Calculated properties

We ran HSE06 on an O atom (bonded to 1 Si at 1.69 Å, 1 Ga at 1.87 Å and 1 In at 2.33 Å; 3.0 Å from the defect's centre; 0.1 Å into the amorphous InGaZnO4 from the interface) at an O vacancy with added S (charge 0; 1.5 Å into the amorphous InGaZnO4 from the interface) in a stack of amorphous InGaZnO₄ with an amorphous SiO₂ overlayer (remark: one small model of the interface) and found that its oxygen partial atomic charge (IAO scheme, ground state) is -0.87 e.
We ran HSE06 on an O atom (bonded to 3 Al at 1.74 to 1.91 Å and 1 Zn at 2.05 Å; 2.4 Å from the defect's centre; 2.1 Å into the amorphous Al2O3 from the interface) at an O vacancy (charge 0; 0.1 Å into the amorphous Al2O3 from the interface) in a stack of amorphous Al2O3 on amorphous InGaZn4O7 (remark: one small model of the interface; includes a wider rearrangement of the stack) and found that its oxygen partial atomic charge (IAO scheme, ground state) is -0.96 e.
We ran HSE06 on an O atom (bonded to 1 Si at 1.61 Å and 1 Hf at 2.02 Å with an angle of 149°; 3.3 Å from the defect's centre; 0.2 Å into the amorphous SiO2 from the interface) at interstitial O (charge 0; 0.3 Å into the amorphous HfO2 from the interface) in a stack of amorphous HfO2 on amorphous SiO2 (remark: one small model of the interface; a lower structure may be missing) and found that its oxygen partial atomic charge (IAO scheme, ground state) is -0.88 e.
When an O atom (bonded to 3 Zn at 1.94 to 2.08 Å and 1 In at 2.21 Å; 4.9 Å from the defect's centre; 3.3 Å into the amorphous InGaZn4O7 from the interface) at an O vacancy with added N (charge +2; spin moment 1 μB; 0.6 Å into the amorphous HfO2 from the interface) in a stack of amorphous InGaZn₄O₇ with an amorphous HfO₂ overlayer is calculated with HSE06 (remark: one small model of the interface; includes a wider rearrangement of the stack), the oxygen partial atomic charge (IAO scheme, ground state) is -1.21 e.
We ran HSE06 on an O atom (bonded to 3 Zr at 2.00 to 2.39 Å; 1.6 Å from the defect's centre; 2.0 Å into the amorphous ZrO2 from the interface) at an O vacancy (charge +1; spin moment 1 μB; 2.8 Å into the amorphous ZrO2 from the interface) in a stack of amorphous SiO₂ with an amorphous ZrO₂ overlayer (remark: one small model of the interface; includes a wider rearrangement of the stack; atoms move off their sites) and found that its oxygen partial atomic charge (IAO scheme, ground state) is -0.81 e.
We ran HSE06 on an O atom (bonded to 1 Al at 1.75 Å and 1 Zr at 1.94 Å with an angle of 177°; 1.5 Å from the defect's centre; 0.4 Å into the amorphous Al2O3 from the interface) at an O vacancy (charge +2; 0.5 Å into the amorphous Al2O3 from the interface) in a stack of amorphous Al₂O₃ with an amorphous ZrO₂ overlayer (remark: one small model of the interface; includes a wider rearrangement of the stack) and found that its oxygen partial atomic charge (IAO scheme, ground state) is -0.79 e.